hexagonal BaBr2 / r2SCAN+D3(BJ)-ATM / static ε_r: 10.8
Pb3Mg3Se5Te in P3m1, No. 156 / GGA-PBEsol / harmonic mean of the directional hole effective masses: 1.148 m₀
Cd2Zn3S2Se3 in R3m / Stillinger-Weber (force field) / VRH shear modulus G: 34.27 GPa / aggregate Young's modulus Y (VRH): 87.86 GPa / C11: 116.2 GPa / C12: 44.68 GPa / C13: 40.81 GPa / C33: 119.8 GPa
Cu2ZnGeTe3S in Cm, No. 8, uniaxially strained by +1.2% along [010] / GGA-PBEsol / lowest zone-center optical phonon frequency (negative if imaginary): 55.32 cm⁻¹